DFT results

## Si3Sn2C (space group P321)
HSE06@PBE results
calculated E_gap: 1.0 eV

## BiNa, (110) film, ~14 Å thick ({100} of the parent cubic lattice), outermost Na replaced by Cd
WC results
calculated E_gap: 0.0 eV